Calculated properties

| compound | space group | theory | result |
|---|---|---|---|
| hexagonal Ni2Cu3Al3 | P-62m, no. 189 | r²SCAN | occupation n_3d per Ni atom 9.0; centre of gravity of the occupied Ni 3d states with respect to the Fermi energy -2.33 eV; occupation n_3d per Cu atom 9.7; centre of gravity of the occupied Cu 3d states with respect to the Fermi energy -3.35 eV; occupation n_3p per Al atom 2.6; centre of gravity of the occupied Al 3p states with respect to the Fermi energy -4.17 eV |
| monoclinic BiGa2O2(AsO4) | C2/c, no. 15 | r²SCAN | occupation n_2p per O atom 5.0; barycentre of the filled part of the O 2p band referenced to the valence band edge Ev -3.02 eV |
| hexagonal Zr5MnBi3 | P-62m, no. 189 | r²SCAN | occupation n_4d per Zr atom 3.3; centre of gravity of the occupied Zr 4d states with respect to the Fermi energy -1.85 eV; occupation n_3d per Mn atom 5.6; centre of gravity of the occupied Mn 3d states with respect to the Fermi energy -2.75 eV; occupation n_6s per Bi atom 1.6; centre of gravity of the occupied Bi 6s states with respect to the Fermi energy -11.82 eV |
| monoclinic Rb2Sr2NpO6 | C2/m, no. 12 | r2SCAN+U | occupation n_4p per Rb atom 6.0; barycentre of the filled part of the Rb 4p band referenced to the valence band edge Ev -10.01 eV; occupation n_6d per Np atom 1.7; barycentre of the filled part of the Np 6d band referenced to the valence band edge Ev -2.57 eV; occupation n_5f per Np atom 3.5; barycentre of the filled part of the Np 5f band referenced to the valence band edge Ev -1.04 eV |
| orthorhombic Cr3Al | Immm, no. 71 | r²SCAN | occupation n_3d per Cr atom 5.1; barycentre of the filled part of the Cr 3d band referenced to the valence band edge Ev -2.41 eV; occupation n_3p per Al atom 2.5; barycentre of the filled part of the Al 3p band referenced to the valence band edge Ev -3.44 eV |
| monoclinic Y2Ti4Zn3N3 | C2/c, no. 15 | r²SCAN | occupation n_4d per Y atom 2.2; centre of gravity of the occupied Y 4d states with respect to the Fermi energy -2.39 eV; occupation n_3d per Ti atom 2.7; centre of gravity of the occupied Ti 3d states with respect to the Fermi energy -2.23 eV; occupation n_3d per Zn atom 9.9; centre of gravity of the occupied Zn 3d states with respect to the Fermi energy -7.00 eV |
| orthorhombic La4NiAu3 | Pmm2, no. 25 | r²SCAN | occupation n_5d per La atom 2.2; centre of gravity of the occupied La 5d states with respect to the Fermi energy -2.06 eV; occupation n_4f per La atom 0.2; centre of gravity of the occupied La 4f states with respect to the Fermi energy -1.96 eV; occupation n_3d per Ni atom 8.9; centre of gravity of the occupied Ni 3d states with respect to the Fermi energy -1.64 eV |
| orthorhombic BaLu2O4 | Pnma, no. 62 | r²SCAN | occupation n_5p per Ba atom 5.9; barycentre of the filled part of the Ba 5p band referenced to the valence band edge Ev -10.89 eV; occupation n_5d per Lu atom 1.3; barycentre of the filled part of the Lu 5d band referenced to the valence band edge Ev -2.39 eV; occupation n_4f per Lu atom 14; barycentre of the filled part of the Lu 4f band referenced to the valence band edge Ev -1.80 eV |
| trigonal TiNb3Al2C2 | P3m1, no. 156 | r²SCAN | occupation n_2p per C atom 3.2; centre of gravity of the occupied C 2p states with respect to the Fermi energy -4.35 eV |
| tetragonal Sc4GeCAs | I4mm, no. 107 | r²SCAN | occupation n_2p per C atom 3.4; centre of gravity of the occupied C 2p states with respect to the Fermi energy -3.23 eV; occupation n_4s per As atom 1.6; centre of gravity of the occupied As 4s states with respect to the Fermi energy -11.63 eV; occupation n_4p per As atom 4.1; centre of gravity of the occupied As 4p states with respect to the Fermi energy -3.63 eV |
| monoclinic Sr4MgAg | P2_1/m, no. 11 | r²SCAN | occupation n_4d per Ag atom 9.9; centre of gravity of the occupied Ag 4d states with respect to the Fermi energy -4.97 eV |
| hexagonal LaMgAg | P-62m, no. 189 | r²SCAN | occupation n_5d per La atom 2.5; centre of gravity of the occupied La 5d states with respect to the Fermi energy -1.53 eV; occupation n_4f per La atom 0.1; centre of gravity of the occupied La 4f states with respect to the Fermi energy -1.19 eV; occupation n_4d per Ag atom 9.8; centre of gravity of the occupied Ag 4d states with respect to the Fermi energy -5.29 eV |